Calculated properties

At the PBEsol level, HfZrCu2Ga2 in P-6m2 (P-6m2 order with 75% unlike pairs) (remark: doubtful: the cells may differ in a second way, such as a distortion that only some of them made, so their differences needn't come from the stated change) shows an energy relative to the P-6m2 ordering with 50% unlike pairs of -11.51 meV per atom.